Calculated properties

cubic CdTe (space group #216), under uniaxial tension along [100], all other stress components relaxed / DFT (r2SCAN) / bond distance r_Cd–Te (bond with the largest elongation, ε_tensile = 12.5%) 2.880 Å / bond distance r_Cd–Te (bond with the largest elongation, ε_tensile = 15%) 2.893 Å / bond distance r_Cd–Te (bond with the largest elongation, ε_tensile = 17.5%) 2.907 Å / bond distance r_Cd–Te (bond with the largest elongation, ε_tensile = 20%) 2.923 Å / bond distance r_Cd–Te (bond with the largest elongation, ε_tensile = 22.5%) 2.941 Å / bond distance r_Cd–Te (bond with the largest elongation, ε_tensile = 25%) 2.960 Å